Simulation summary

At the TASK level, CsLiCd₃O₄ in Cm, no. 8 shows a computed bandgap energy of 2.19 eV. At the PBEsol level, Ni2AgGa2 in P-3m1 (on the lattice of Pt2AgGa2) shows a lowest zone-center optical phonon frequency (negative if imaginary) of 84.34 cm⁻¹.